Computed values

With rVV10, we obtain for Pb3Bi2S6 (R-3m) (in the Pb3Bi2Se6 lattice) (remark: without LO-TO splitting) an ω_max(Γ) of 220 cm-1.